Calculated properties

Formula	Space group	Functional	Electron mass (in the ab plane) [m_e]	Electron mass (along c) [m_e]
Rb2MoOF5	I4mm	r²SCAN+U	14	11